When cubic TiMnFeAl in F-43m is calculated with r²SCAN, the shear modulus is 68.4 GPa, the Young's modulus is 170 GPa, the Poisson ratio is 0.25, the density is 5.60 g/cm³, the hydrostatic bulk modulus is 112 GPa and the universal anisotropy index is 1.0.